Simulation summary

crystal; space group; case; theory; remark; result
1T-tantalum diselenide; -; uniaxial strain ∥ [1-100]: +2%, transverse dimensions constant; rev-vdW-DF2; -; lowest optical phonon at the zone centre (negative if imaginary) 145.2 cm⁻¹
Sr6S5Se; C2/m; +2.25% equibiaxial strain in (001), other strain components zero; DFT (PBEsol); -; lowest optical phonon at the zone centre (negative if imaginary) 89.94 cm⁻¹
AuRbF6; R-3m; -; optPBE-vdW; -; lowest optical phonon at the zone centre (negative if imaginary) -59.30 cm⁻¹
Be4Na4AsP3; Imm2; -; hybrid DFT (HSE06); -; lowest optical phonon at the zone centre (negative if imaginary) 88.03 cm⁻¹
MnCaTe2O8; C2/m; -; DFT (PBEsol); doubtful: two programs disagree under PBEsol; lowest optical phonon at the zone centre (negative if imaginary) 88.28 cm⁻¹
PtHfSi; P-62m; -; DFT (PBEsol); -; lowest optical phonon at the zone centre (negative if imaginary) 62.54 cm⁻¹
InAuNi2; P4/mmm; -; SevenNet-l3i5 (machine-learned potential); -; lowest optical phonon at the zone centre (negative if imaginary) 88.52 cm⁻¹
Al3NiPt2; R3m; +1% equibiaxial strain in (11-20), other strain components zero; SevenNet-l3i5 (machine-learned potential); -; lowest optical phonon at the zone centre (negative if imaginary) 13.08 cm⁻¹
Al4InP4Sb; R3m; uniaxial strain ∥ [11-20]: +3%, transverse dimensions constant; PET-OMat-S (machine-learned potential); -; lowest optical phonon at the zone centre (negative if imaginary) 40.45 cm⁻¹
ZnIr2Ti; P4/mmm; -; PET-OMAD-S (machine-learned potential); -; lowest optical phonon at the zone centre (negative if imaginary) 115.8 cm⁻¹
Pd2Ag2Al; I4/mmm; +3% shear strain between [100] and [001]; EAM (force field); -; lowest optical phonon at the zone centre (negative if imaginary) 61.31 cm⁻¹
vacancy-ordered double perovskite rubidium hexachlorotitanate; -; -; DFT (PBEsol); -; "lowest optical phonon at the zone centre (negative if imaginary) 37.51 cm⁻¹; mean electronic relative permittivity 3.417; long-wavelength refractive index (mean over directions) 1.849; birefringence (extraordinary less ordinary index) 0.000"
Zn2Cd3Se4Te; Cm; at p = 6 GPa; hybrid DFT (HSE06); -; lowest optical phonon at the zone centre (negative if imaginary) 30.45 cm⁻¹
3R-tungsten disulfide; R3m; +1.2% [11-20]/[1-100] shear strain; r2SCAN+D3(BJ); -; lowest optical phonon at the zone centre (negative if imaginary) 299.0 cm⁻¹
CdZnSeTe; P3m1; -3% biaxial strain in the (0001) plane; DFT (PBEsol); -; lowest optical phonon at the zone centre (negative if imaginary) 21.55 cm⁻¹
AgSr2LiO4; P4/mmm; -; DFT (r2SCAN); -; lowest optical phonon at the zone centre (negative if imaginary) 102.3 cm⁻¹